Simulation summary

[r2SCAN+rVV10 with HSE06 band edges] film of cubic SrO(100) on tetragonal CuGaS2(110): valence offset (film less substrate) = -1.88 eV, conduction offset (film less substrate) = 0.714 eV
[r2SCAN+rVV10] cubic Ca3BiN(110) on cubic Bi4Si3O12(110): work of separation = 1.52 J/m², shortest distance across = 2.19 Å, interface dipole = -1.44 eV
[r2SCAN+rVV10] B2O3(01−11)–Au(001) interface (remark: this method failed a lab check: a work of adhesion's change between two substrates): work of separation = 0.350 J/m², work of adhesion (at most twice the metal's surface energy) = 0.349 J/m², contact angle = 139 degrees
[r²SCAN] Mo on Ga2AsP(110): interface energy = 1.17 J/m²
[r2SCAN+rVV10] trigonal CaSb2O6(10-11) on hexagonal ZnO(10-10): work of separation = 1.24 J/m², shortest distance across = 1.97 Å, interface dipole = 0.473 eV
[r2SCAN+rVV10] P63/mmc SrAgP(10-12) on Pnma LaYO3(100): work of separation = 1.34 J/m², shortest distance across = 2.35 Å, interface dipole = 0.0149 eV
[r2SCAN+rVV10 with HSE06 band edges] Fm-3m CsF(100) on P41212 SiO2(101), fit 3: valence offset (film less substrate) = 1.21 eV, conduction offset (film less substrate) = 0.998 eV
[r2SCAN+rVV10 with HSE06 band edges] Pm-3m Cu3Au(100) on I41/amd Mg2NF(001) (remark: this method failed a lab check: a barrier's change between two metals on one substrate): electron barrier = 1.52 eV, hole barrier = 2.16 eV
[r2SCAN+rVV10 with HSE06 band edges] Bi2Se3/ZrNCl heterobilayer: electron barrier from the lower sheet into the upper = -0.896 eV
[r2SCAN+rVV10] monoclinic Cu2SiSe3(010) on cubic SrTiO3(110): work of separation = 1.33 J/m², shortest distance across = 1.66 Å, interface dipole = 1.13 eV
[r2SCAN+rVV10 with HSE06 band edges] film of wurtz-stannite AgCd2GaS4(110) on hexagonal ZnO(0001)A, lattice match 2: valence offset (film less substrate) = 0.887 eV, conduction offset (film less substrate) = 0.592 eV
[r2SCAN+rVV10 with HSE06 band edges] F-43m BN(110) on C2/c BiO2(100): valence offset (film less substrate) = -1.71 eV, conduction offset (film less substrate) = 1.78 eV
[r2SCAN+rVV10] R-3m Ba3As2O8(0001) on Pm-3m BaSnO3(100): work of separation = 0.817 J/m², shortest distance across = 2.18 Å, interface dipole = -2.12 eV
[r2SCAN+rVV10 with HSE06 band edges] W(110) contact to 1L WSe2 (remark: this method failed a lab check: a barrier's change between two contacts, against spectra): electron barrier = 0.742 eV, hole barrier = 1.01 eV
[r2SCAN+rVV10] orthorhombic Pd3B(001) on body-centered cubic Mo(110): work of separation = 4.23 J/m², shortest distance across = 2.18 Å, contact potential = 0.309 eV
[r2SCAN+rVV10 with HSE06 band edges] film of orthorhombic GeSe(100) on B3 BeTe(110): valence offset (film less substrate) = 0.652 eV, conduction offset (film less substrate) = -0.400 eV
[r2SCAN+rVV10] monoclinic TaSe3(10-1) on t-HfO2(101) (remark: this method failed a lab check: work of separation): work of separation = 0.322 J/m²
[r2SCAN+U] Ni2GaO2(BO3) (Pbam): density = 5.53 g/cm³, energy above competing phases = -22 meV/atom
[r2SCAN+rVV10 with HSE06 band edges] P42/mnm IrO2(100) on Fm-3m CeO2(110) (remark: this method failed a lab check: a barrier's change between two metals on one substrate): electron barrier = 1.13 eV, hole barrier = 2.35 eV
[HSE06 + SOC] AlAs1−xPx (x = 0.4375)–Al0.0625Ga0.9375As0.5P0.5 heterointerface, coherently strained to (001)-oriented GaAs: electron barrier from the first layer into the second = 0.373 eV, hole barrier from the first layer into the second = -0.537 eV, computed first layer's gap = 1.91 eV, computed second layer's gap = 1.75 eV
[r2SCAN+rVV10] R3m GeTe(11-20) on I-42d CuInSe2(101): work of separation = 0.502 J/m², shortest distance across = 2.48 Å, interface dipole = -0.364 eV
[r2SCAN+rVV10] SnSe(100) (Pnma) on hexagonal MoTe2(0001): work of separation = 0.391 J/m², shortest distance across = 3.63 Å, interface dipole = -0.00509 eV
[r2SCAN+rVV10] Ti2TaC2 (C2/c, #15), partner: MgO(001), face: (1 0 -1): work of adhesion to MgO(001) by r2SCAN+rVV10 = 2.30 J/m²
[r2SCAN+rVV10] Im-3m Ta(110) on F-43m InSb(110) (remark: this method failed a lab check: work of separation): work of separation = 2.37 J/m²
[r2SCAN+rVV10] pyrite-type PdAs2(100) on cubic ZrMo2(100): work of separation = 3.49 J/m², shortest distance across = 2.48 Å, contact potential = 1.66 eV
[r2SCAN+rVV10] B2 TmTl(100) on fcc Co(100): work of separation = 3.41 J/m², shortest distance across = 2.41 Å, contact potential = -1.04 eV
[r2SCAN+rVV10 with HSE06 band edges] film of orthorhombic LaInO3(110) on columbite-type CaNb2O6(100): valence offset (film less substrate) = -0.0652 eV, conduction offset (film less substrate) = -1.00 eV
[r2SCAN+rVV10 with HSE06 band edges] MoS2/PtSTe heterobilayer: electron barrier from the lower sheet into the upper = -0.294 eV
[r2SCAN+rVV10] tetragonal WSi2(001) on α-Co2Si(001), lattice match 2: work of separation = 4.07 J/m², shortest distance across = 2.13 Å, contact potential = -0.205 eV
[r2SCAN+rVV10] orthorhombic RuSb2(010) on tetragonal AlInAs2(100) [zincblende (110)]: work of separation = 1.40 J/m², shortest distance across = 2.58 Å, interface dipole = -0.194 eV
[r2SCAN+rVV10] cubic ZrIr3(111) on hexagonal Ru(10-11), lattice match 2: work of separation = 5.70 J/m², shortest distance across = 2.53 Å, contact potential = -0.218 eV
[r2SCAN+rVV10] P6/mmm VB2(10-11) on R-3 CaPdF6(01-12): shortest distance across = 1.36 Å, interface dipole = -2.01 eV